First-principles data

## cubic BAs [F-43m], H on As's site, neutral, H relaxed off the site
HSE06 (partly with r²SCAN force constants) + T-matrix and Boltzmann transport results
remark: the same calculation in r2SCAN missed its lab check; rough, as it's largely extrapolated to long waves; from a small supercell, whose images affect the defect strongly
lattice thermal conductivity at 300 K (1e21 defects/cm³): 34.0 W/(m K)

## polar orthorhombic (Pca21) ZrO2 with Sc on 6.25% of the cation sites and compensating vacancies on 1.56% of the O sites, biaxially strained (+1%) (111) film, single Zr30Sc2O63 SQS, coherent polarization reversal, O-crossing path through Pbcm (cation planes traversed)
DFT (PBEsol) results
remark: the same calculation in r2SCAN+rVV10 missed its lab check; real films switch at far lower fields
intrinsic coercive field from the path's steepest slope (forward): 15.7 MV/cm
intrinsic coercive field from the path's steepest slope (backward): 15.5 MV/cm

## reaction HfCl2(NH2)(g) + e⁻ → HfCl(NH2)⁻(g) + Cl(g)
r²SCAN-D4//ωB97X-D3(BJ) results
remark: not checked against measurements
thermochemical threshold energy at 0 K: 4.80 eV

## Sc substituting for Al at the coincidence interface of Al3Sc(111) with N-terminated TiN(111), one antisite in an interface area of 0.87 nm², surface-cell ratio 1:4, relative rotation 0°, mismatch accommodated in TiN (-3.4%, -3.4%)
DFT (r2SCAN) results
remark: not checked against measurements; an idealized interface, with no sites tried inside the TiN; the conductor would break within itself first
free-surface segregation energy from a substitutional site in bulk Al3Sc (negative if bound) (antisite atom on the TiN fracture surface): -4.97 eV

## clean (110) surface of molybdenum, reaction Ru(EtCp)2 → C14H17Ru* + H* (by C-H scission; Ru(EtCp)2 = bis(ethylcyclopentadienyl)ruthenium) at a full inhibitor layer of aniline (bound by aniline → C6H6N* + ½ H2; 2.6 per nm²), less one molecule per cell,, 1.54 nm² slab cell, gas phase at 10 Pa
transition-state theory on rev-vdW-DF2//r²SCAN+rVV10 results
remark: not checked against measurements; with estimated vibrations
Arrhenius activation energy of the reaction from the adsorbed state (250 °C): 0.12 eV
log10 of the rate constant of the reaction from the adsorbed state in s⁻¹ (250 °C): 11.9
log10 of the reverse rate constant in s⁻¹ (250 °C): 3.0
log10 of the reaction probability per collision (250 °C): 0.0

## gas-phase dissociative attachment (e + Ru(CO)3 → CO + Ru(CO)2⁻)
B2GP-PLYP-D3(BJ)//ωB97X-D3(BJ) results
remark: not checked against measurements
thermochemical threshold energy at 0 K: 0.36 eV

## product complex of the gas-phase ligand exchange Ti(CH3CH(CH3)O)4 + AlH3 → TiH(CH3CH(CH3)O)3 + AlH2(CH3CH(CH3)O), singlet state
ωB97M-V//ωB97X-D3(BJ) results
remark: not checked against measurements
enthalpy at 298 K relative to the separated reactants: -179.5 kJ/mol

## amorphous In-Ga-Zn-O (In:Ga:Zn = 2:2:1), In atom (bonded to 5 O; 2.70 Å from the defect) at interstitial H (charge -1; as a hydroxyl; nearest metals Ga at 2.3 Å, In at 2.7 Å, Ga at 2.9 Å, In at 2.9 Å and Ga at 2.9 Å)
HSE06 on r²SCAN geometries results
remark: such values missed their lab check, which had only other elements; a learned potential made the glass; metals trap two of the electrons, and in HSE06 such forms are almost never as stable as charge +1
quadrupole coupling C_Q of ¹¹⁵In: -313 MHz

## WC [P-6m2], Ag migration by the vacancy mechanism, on C's site, paired with a vacancy of C
HSE06 on r²SCAN geometries results
remark: not checked against measurements; an upper bound; a hybrid on so coarse a k-mesh is unreliable in a metal; activation energies built on it missed their lab check
migration barrier (within the (001) plane): 4.10 eV

## SiHMe3 adsorbed on bare Ti(0001), coverage 0.84 per nm², intact
rev-vdW-DF2 results
remark: the program warned about an electronic state; at best metastable, as a reacted form is lower in r2SCAN+rVV10
shortest bond from adsorbate H to surface Ti: 2.11 Å

## nitrided Si(001)/SiO2 stack, Si atom (bonded to 1 F at 1.66 Å, 1 N at 1.73 Å and 2 Si at 2.33 to 2.37 Å; bonded to the added F; 1.3 Å into the Si from the interface) at a regular Si-Si bond with added 2 F (charge 0; 1.3 Å into the Si from the interface) in a stack
PBEsol ΔSCF on HSE06 geometries results
remark: atoms' shifts narrowly missed their lab check; one small model of the interface; the frozen core made Si's shifts 12% too large in test molecules
core-level Si 2p binding-energy shift (relative to the same atom without the defect): 0.96 eV
initial-state part of the Si 2p shift (relative to the same atom without the defect): 0.61 eV
final-state (screening) part of the Si 2p shift (relative to the same atom without the defect): 0.35 eV

## dehydrated a-SiO2 surface carrying free OH groups (1.4 per nm²) alongside strained, exposed Si atoms, C atom (in CH3; bonded to 3 H, and to Si of the surface) of reacted HfCp2Me2 (split into C11H13Hf (on O) and CH3 (on Si)), θ = 0.69 nm⁻²
r²SCAN+rVV10 results
remark: one small patch, and a learned potential made the glass; the surface is metastable, as it has a lower form; other products may be lower
bond length C-H: 1.09 Å
bond length C-Si (to the surface): 1.83 Å
height above the adsorbate-free surface's top heavy atom: -0.6 Å

## β-Si3N4 [P63/m], B on Si's site next to a vacancy of N, charge +1, spin 1/2, on the N site with 3 Si at a mean 1.73 Å, about Cs symmetry, nucleus: Si with 4 N at 1.72 to 1.75 Å, 2.98 Å from the atom with the most spin, mean of 2 alike
DD-PBE0 on HSE06 geometries results
remark: this charge is never the stable one
net spin on the atom (in its Voronoi cell): 0.004 electrons

## aqueous [Ce(NH3)(H2O)8] complex with a net charge of +4, tricapped trigonal prismatic, singlet
B3LYP-D4/C-PCM with 12 explicit outer waters results
mean bond length from Ce to ammonia: 2.519 Å
mean bond length from Ce to water: 2.462 Å
number of hydrogen bonds donated to the outer waters: 16
number of hydrogen bonds accepted from the outer waters: 1

## monoclinic (P21/c) HfO2, clamped to the polar phase's (101) plane at +2% biaxial strain, in its own lowest orientation
DFT-LDA results
remark: not checked against measurements
shortest edge of the pseudocubic cell: 4.949 Å
middle edge of the pseudocubic cell: 5.036 Å
longest edge of the pseudocubic cell: 5.077 Å

## gas-phase dissociation GeMeF2⁻ → GeMeF⁻ + F
ωB97M-V//ωB97X-D3(BJ) results
remark: not checked against measurements
dissociation energy at 0 K: 5.74 eV

## 4H-SiC (P63mc) with N on 2.78% of the C sites (1.3×10²¹ cm⁻³), periodic array of neutral dopants, site beside 4 Si (hexagonal), at the undoped r2SCAN lattice, site symmetry 3m, no spin-orbit coupling
DFT (r2SCAN) results
remark: not checked against measurements; another form is close in energy, and other methods may prefer it
Fermi level above the conduction band edge: 0.325 eV

## Si(001)-2×1 surface with a single subsurface Ge atom beneath the reactive site, otherwise clean, reaction SiH2* → SiH* + H* (decomposition of an adsorbed fragment; the group's H moves to a surface Si atom that is two bonds from its site) bridging the two atoms of one dimer (Si and Si), 2.36 nm² slab cell
HSE06-D3(BJ)//r²SCAN+rVV10 results
remark: not checked against measurements; the path was followed in a higher electronic state
reaction energy: 0.13 eV

## reaction Co(Me-amd)2* → Co(CH3NC(CH3)NCH2)(Me-amd)* + H* on Co/Si-terminated CoSi(100), Me-amd: N,N'-dimethylacetamidinate
r²SCAN+rVV10//rev-vdW-DF2 results
remark: this method puts whole depositions too far uphill; the energy of spin polarization is rev-vdW-DF2's; may be bound too weakly, as this method favours another spin; the slab's lower magnetic state isn't used
reaction energy (each species adsorbed separately): 0.11 eV

## Ti-doped m-ZrO2 (P21/c), 6.25 cat% Ti, epitaxially strained to the (111) plane of the polar phase at 0% biaxial strain, in its own lowest-energy orientation, single Zr30Ti2O64 SQS
r²SCAN+rVV10 results
remark: not checked against measurements; the monoclinic phase is strongly distorted
mean static permittivity (at fixed strain): 27.4
static permittivity normal to the film (at fixed strain, with its long axis at about 55° to the film's normal, its twofold axis at about 55° to the film's normal and the normal within its acute angle): 23.3
mean optical permittivity: 4.95
lowest principal static permittivity (at fixed strain): 17.7
middle principal static permittivity (at fixed strain): 26.2
highest principal static permittivity (at fixed strain): 38.5

## polar dissociation of an isolated BF2I molecule to BFI⁺ and F⁻ by electron impact
r²SCAN-D4//ωB97X-D3(BJ) results
remark: not checked against measurements
thermochemical threshold energy at 0 K: 11.21 eV

## formerly bare AlN(10-10) after exchanging 6.5 N per nm² for F at 3 F per N, reaction N(surface) + 3/2 F2(g) → 3 F(surface) + 1/2 N2(g), lateral cell area of 0.93 nm²
HSE06//r²SCAN+rVV10 results
remark: not checked against measurements; a rebuilt layer, which a real surface needn't reach
mean reaction energy (from zero up to this coverage): -12.36 eV

## adsorbed HCN on Al/Ni-terminated NiAl(110)
RPBE//rev-vdW-DF2 results
remark: the same calculation in rev-vdW-DF2 missed its lab check
adsorption energy (negative if bound): -0.42 eV
formation energy (against CH4(g), NH3(g) and H2(g)): 2.78 eV

## gas-phase reaction SeF2 + H2O → SeF(OH) + HF
ωB97M-V//PBE0-D3(BJ) results
remark: not checked against measurements
reaction enthalpy at 298 K: -14.7 kJ/mol
Gibbs energy of reaction at 298 K and 1 bar: -15 kJ/mol
Gibbs energy of reaction at 500 K and 1 bar: -15 kJ/mol
Gibbs energy of reaction at 700 K and 1 bar: -15 kJ/mol